- the reaction (Cp)* → cyclo[CCHCHCHCH]* + H* on Al-terminated RuAl(100): RPBE//rev-vdW-DF2 activation barrier from the adsorbed reactant 1.62 eV
- CH₃CH₂I(ads) → CH₂CH₂I(ads) + H(ads) on Ru(0001) at a CH₃ precoverage of 5.9 nm⁻², 1.02 nm² surface supercell: RPBE//rev-vdW-DF2 (remark: the saddle is mainly another motion than the bond's breaking; further bonds break past the saddle; the top lies below the separated reactants or products) activation barrier from the adsorbed reactant 0.28 eV
- surface reaction cyclo[C(CH₃)(SiH₂)CHCHCHCH](ads) → cyclo[C(CH₃)(SiH)CHCHCHCH](ads) + H(ads) on PtSi(011) (Si termination, b < a < c setting): rev-vdW-DF2 (remark: this method missed its lab check; the saddle has no imaginary mode on a rigid slab) activation barrier from the adsorbed reactant 0.71 eV
- Mo(NH)F₂* dissociation to Mo(NH)F* and F* on the Mo/N termination of β-Mo₂N(001): r2SCAN+rVV10//rev-vdW-DF2 (remark: the same calculation in rev-vdW-DF2 missed its lab check) activation barrier from the adsorbed reactant 0.46 eV